Computed values

Formula  System  Functional  Remark  Stable charge state at the a-In2O3 VBM [e]
an O vacancy with added N near the interface of amorphous HfO2 on amorphous In2O3  2.4 Å into the amorphous In2O3 from interface 1  HSE06 hybrid DFT  one site in one model; shallow levels aren't counted; includes a wider rearrangement of the stack; a more oxidized form may be more stable  5